Simulation summary

Q: What does CCSD(T)//ωB97X-D3(BJ) give for the gas-phase ion-pair dissociation e⁻ + SiI4 → SiI3⁺ + I⁻ + e⁻ (remark: not checked against measurements)?
A: The 0 K thermochemical limit for the reaction is 6.99 eV.

Task: estimate the PBE0-D3(BJ)//ωB97X-D3(BJ) result for SnF3⁻ formation through loss of neutral NH2 in DEA to gaseous SnF3(NH2) (remark: not checked against measurements).
Answer: 0 K thermochemical limit for the reaction -1.04 eV

Q: What does B2GP-PLYP-D3(BJ)//ωB97X-D3(BJ) give for the gas-phase dissociative ionization e⁻ + IrO(OH)2 → Ir(OH)2 + O⁺ + 2 e⁻ (remark: not checked against measurements; includes a large, rough spin-orbit shift; a ground state's spin is unsure)?
A: The 0 K thermochemical limit for the reaction is 18.73 eV.

Q: What does PBE0-D3(BJ)//ωB97X-D3(BJ) give for the gas-phase dissociative ionization e⁻ + PCl2(OSiMe3) → PCl2 + OSiMe3⁺ (rearranged) + 2 e⁻ (remark: not checked against measurements)?
A: The 0 K thermochemical limit for the reaction is 10.28 eV.

Q: What does PBE0-D3(BJ)//ωB97X-D3(BJ) give for the gas-phase ion-pair formation e⁻ + EtOH → CH2OH⁺ + CH3⁻ + e⁻ (parent molecule: ethanol) (remark: not checked against measurements)?
A: The 0 K thermochemical limit for the reaction is 11.30 eV.

Task: estimate the ωB97M-V//ωB97X-D3(BJ) result for the gas-phase dissociative ionization e⁻ + SnMeBr → SnMe⁺ + Br + 2 e⁻ (remark: not checked against measurements).
Answer: 0 K thermochemical limit for the reaction 10.09 eV

Task: estimate the CCSD(T)//ωB97X-D3(BJ) result for the gas-phase dissociative electron attachment e⁻ + IrBr(CO)3 → IrBr(CO)2⁻ + CO (remark: not checked against measurements).
Answer: 0 K thermochemical limit for the reaction -0.70 eV

Q: What does B2GP-PLYP-D3(BJ)//ωB97X-D3(BJ) give for the gas-phase dissociative electron attachment e⁻ + YCl2(NEtMe) → YCl(NEtMe) + Cl⁻ (remark: not checked against measurements)?
A: The 0 K thermochemical limit for the reaction is 1.85 eV.

Q: What does ωB97M-V//ωB97X-D3(BJ) give for the gas-phase ion-pair formation e⁻ + SnClBr3 → SnClBr2⁺ + Br⁻ + e⁻ (remark: not checked against measurements)?
A: The 0 K thermochemical limit for the reaction is 8.06 eV.

Task: estimate the ωB97M-V//ωB97X-D3(BJ) result for ion-pair production in the gas phase (e + HC3N → N⁺ + CHCC⁻ + e) (parent molecule: cyanoacetylene) (remark: not checked against measurements; a ground state's spin is unsure).
Answer: 0 K thermochemical limit for the reaction 21.00 eV

Task: estimate the CCSD(T)//ωB97X-D3(BJ) result for the gas-phase dissociative ionization e⁻ + SnH2(OH) → SnH(OH) + H⁺ + 2 e⁻ (remark: not checked against measurements).
Answer: 0 K thermochemical limit for the reaction 15.07 eV

Task: estimate the PBE0-D3(BJ)//ωB97X-D3(BJ) result for the gas-phase dissociative ionization e⁻ + CuCl(NMe3) → CuCl⁺ + NMe3 + 2 e⁻ (remark: not checked against measurements).
Answer: 0 K thermochemical limit for the reaction 11.80 eV

Q: What does CCSD(T)//ωB97X-D3(BJ) give for the gas-phase dissociative electron attachment e⁻ + PCl2(NCO) → PCl(NCO) + Cl⁻ (remark: not checked against measurements)?
A: The 0 K thermochemical limit for the reaction is -0.27 eV.

Q: What does r²SCAN-D4//ωB97X-D3(BJ) give for the appearance of O⁺ from gaseous GeOI under electron impact (co-products: GeI + 2 e⁻) (remark: not checked against measurements)?
A: The 0 K thermochemical limit for the reaction is 18.07 eV.

Q: What does CCSD(T)//ωB97X-D3(BJ) give for dissociative ionization of gaseous RuCl(CO)3 by electron impact to give RuCl(CO)2 + CO⁺ + 2 e⁻ (remark: not checked against measurements)?
A: The 0 K thermochemical limit for the reaction is 15.16 eV.

Task: estimate the B2GP-PLYP-D3(BJ)//ωB97X-D3(BJ) result for the gas-phase dissociative ionization e⁻ + AcOtBu → tBu⁺ + OAc + 2 e⁻ (parent molecule: tert-butyl acetate) (remark: this method's mean absolute error is over its lab check's limit).
Answer: 0 K thermochemical limit for the reaction 10.36 eV